| Formula | System | Theory | Remark | Result |
|---|---|---|---|---|
| gaseous SbH2(OSiMe3) | name: dihydrido(trimethylsiloxo)antimony | PBE0-D3(BJ)//ωB97X-D3(BJ) | not checked against measurements | vertical ionization energy 9.23 eV; adiabatic ionization energy (the cation is in loosely held pieces) 8.28 eV; adiabatic electron affinity 0.34 eV; anion vertical detachment energy 2.08 eV |
| gaseous CoCp(NMe3) | name: (cyclopentadienyl)(trimethylamine)cobalt | r2SCAN-D4//ωB97X-D3(BJ) | not checked against measurements | vertical ionization energy 5.68 eV; adiabatic ionization energy 5.63 eV |
| gaseous CoOCl2 | name: dichlorooxocobalt | r2SCAN-D4//ωB97X-D3(BJ) | not checked against measurements; this method's vertical and adiabatic electronic energies are in an impossible order, so at least one is poor | vertical ionization energy 11.20 eV; adiabatic ionization energy (the cation is rearranged) 11.30 eV |
| gaseous ScCl2(NHtBu) | name: (tert-butylamido)dichloroscandium | ωB97M-V//ωB97X-D3(BJ) | not checked against measurements | vertical ionization energy 9.15 eV; adiabatic ionization energy (the cation is rearranged) 8.29 eV; vertical electron affinity 0.87 eV; adiabatic electron affinity 1.16 eV; anion vertical detachment energy 1.37 eV |
| gaseous MgCp(iPr) | name: (cyclopentadienyl)(isopropyl)magnesium | PBE0-D3(BJ)//ωB97X-D3(BJ) | not checked against measurements | vertical ionization energy 7.86 eV; adiabatic ionization energy 7.10 eV |
| gaseous Co(CO)2(NO)(py) | name: dicarbonyl(nitrosyl)(pyridine)cobalt | ωB97M-V//ωB97X-D3(BJ) | not checked against measurements; spin-contaminated | vertical ionization energy 6.94 eV; adiabatic ionization energy 6.38 eV; vertical electron affinity 0.12 eV; adiabatic electron affinity (the anion is in loosely held pieces) 0.85 eV; anion vertical detachment energy (the anion is in loosely held pieces) 2.29 eV |
| gaseous SiH(NiPr2) | name: (diisopropylamido)hydridosilicon | CCSD(T)//ωB97X-D3(BJ) | not checked against measurements | vertical ionization energy 8.20 eV; adiabatic ionization energy 7.76 eV |
| gaseous Se(NH2)(NEt2) | name: amido(diethylamido)selenium | B2GP-PLYP-D3(BJ)//ωB97X-D3(BJ) | not checked against measurements | vertical ionization energy 8.38 eV |
| gaseous MgCp(tBu) | name: (tert-butyl)(cyclopentadienyl)magnesium | PBE0-D3(BJ)//ωB97X-D3(BJ) | not checked against measurements | vertical ionization energy 7.57 eV; adiabatic ionization energy 6.79 eV |
| gaseous AlMe2(OCH2CF3) | name: dimethyl(2,2,2-trifluoroethoxo)aluminium | CCSD(T)//ωB97X-D3(BJ) | not checked against measurements | vertical ionization energy 10.22 eV; adiabatic ionization energy (the cation is rearranged) 8.94 eV; adiabatic electron affinity 0.26 eV; anion vertical detachment energy 1.18 eV |
| gaseous W(C2Me2)(CO)5 | name: (2-butyne)pentacarbonyltungsten | PBE0-D3(BJ)//ωB97X-D3(BJ) | not checked against measurements | vertical ionization energy 7.37 eV; adiabatic ionization energy 7.14 eV; adiabatic electron affinity (the anion is in loosely held pieces) 1.00 eV; anion vertical detachment energy (the anion is in loosely held pieces) 2.03 eV |
| gaseous Pd(OH)(hfac) | name: (hexafluoroacetylacetonato)(hydroxo)palladium | PBE0-D3(BJ)//ωB97X-D3(BJ) | not checked against measurements | vertical ionization energy 9.17 eV; adiabatic ionization energy 8.98 eV; vertical electron affinity 2.24 eV; adiabatic electron affinity 2.74 eV; anion vertical detachment energy 3.42 eV |